Computed values

## CaPtAl4 (Cmcm, No. 63), (110) facet, 8.1 Å film
DFT-HSE06 results
remark: doubtful: it includes the strain energy of another functional's geometry
surface energy: 1.33 J/m2

## YbAuSb (P63mc, No. 186), (10-10) facet, 4.0 Å film
DFT-r2SCAN results
surface energy: 0.82 J/m2